DFT results

PBE run on Ca4ZnO5 [I4/m], (110) surface, 21.1 Å film finished: conduction band minimum below the vacuum level = 1.34 eV
PBEsol run on B20 NiSi [P213], neutral Ni vacancy, 32-atom cell, Si-rich finished: E_form = 0.17 eV
PBEsol run on Si₂CGe [R3m, rhombohedral] finished: density of states within about 0.2 eV of the Fermi energy = 0.220 states/eV per atom
MACE-MPA-0 (machine-learned potential) run on Co₃PtGeSi₃ [R3, rhombohedral] finished: G_Hill = 69.87 GPa, Young's modulus (Voigt–Reuss–Hill average) = 188.5 GPa, C11 = 304.4 GPa, C12 = 160.7 GPa, C13 = 152.3 GPa, C33 = 333.7 GPa
BLYP run on Ba₂MnO₃ [C2/c, monoclinic] (remark: not the ground state) finished: largest local magnetic moment (spin contribution) = 4.203 Bohr magnetons
r2SCAN+rVV10 run on In₄Sn₃Pb [I-42m, tetragonal], point defect Al_Pb, 1 in 4 finished: density of states within about 0.4 eV of the Fermi energy = 0.529 states/eV per atom
PBEsol run on nickel, (110) surface, 14.7 Å film finished: density of states within about 0.2 eV of the Fermi energy = 1.744 states/eV per atom, spin polarization near the Fermi level = -80.40 %, largest local magnetic moment (spin contribution) = 0.782 Bohr magnetons
LDA run on ThPt₂Si₂ [P4/nmm, tetragonal], (100) surface, 8.5 Å film (remark: doubtful: it includes the strain energy of another functional's geometry) finished: E_surf = 1.76 J m⁻²